Q: What does r2SCAN meta-GGA give for Ti2GaSi (P21/m)?
A: The states at the Fermi level is 0.50 per eV per atom.